DFT results

(10-12) Cu2YP2 surface (P-3m1)
functional: DFT (r2SCAN)
surface energy σ: 0.87 J/m^2

Rb16Hg7MnF32 (P4/mmm), (001) surface
functional: DFT (r2SCAN)
surface energy σ: 0.22 J/m^2

(01-11) anti-CdI2-type dititanium monoxide surface
functional: DFT (r2SCAN)
surface energy σ: 1.82 J/m^2

(211) SnZnCs2Te4 surface (I-42m)
functional: DFT (r2SCAN)
surface energy σ: 0.23 J/m^2